| compound | space group | case | theory | remark | result |
|---|---|---|---|---|---|
| CdHgZnSe3 | Imm2 | -2.25% uniaxial strain along [100], other dimensions held | Stillinger-Weber (force field) | - | E_strain 4.157 meV atom⁻¹; uniaxial stress (+ tensile, − compressive) -2.291 GPa |
| MnCd | Pm-3m | - | GGA-PBE | not the ground state | elastic stiffness constant C12 70.99 GPa; elastic stiffness constant C44 67.24 GPa; largest on-site spin moment 3.591 μB; VRH Poisson's ratio 0.354 |
| Ta2Nb3MoC6 | P3m1 | -1% biaxial strain in the (11-20) plane | PET-OMat-S (machine-learned potential) | - | cell volume per atom 11 Å^3/atom |
| MnGe3S2Se2 | Imm2 | +3% biaxial strain in the (001) plane | GGA-PBE | - | longest Mn–neighbour distance in the first coordination sphere 2.851 Å; relative change in the (001) interplanar spacing -0.711 % |
| GaAlP2 | Pmc2_1 | +2.4% uniaxial strain along [001], other dimensions held | GGA-PBE | - | effective mass of electrons 0.28 m₀ |
| Si5Ge3 | P-43m | at 2 GPa | PET-MAD-S 1.6 (machine-learned potential) | without LO-TO splitting | top zone-centre optical mode 480 cm-1 |
| SnZnS2 | Pm | - | HSE03 | doubtful: the step to a band edge, which was taken from another method's bands, may not hold here | calculated Eg (direct) 0.396 eV |
| Ga4Sb3As | Cm | +2% biaxial strain in the (001) plane | GGA-PBE | - | longest Sb–neighbour distance in the first coordination sphere 2.735 Å; relative change in the (001) interplanar spacing -1.426 % |